First-principles data

SrCaAgBi (F-43m) by r²SCAN (remark: without LO-TO splitting) => top zone-centre optical mode 143 1/cm
Ti2MnFeRu4 (I4/mmm) by PBEsol (remark: without LO-TO splitting) => top zone-centre optical mode 306 1/cm
Ni₃Ge (P6₃/mmc, no. 194) by PBEsol (remark: without LO-TO splitting) => top zone-centre optical mode 306 1/cm
In₄GaAs₃Sb₂ (R3m, no. 160), +1.5% biaxial strain in (112̄0), no Poisson relaxation by r²SCAN (remark: without LO-TO splitting) => top zone-centre optical mode 214 1/cm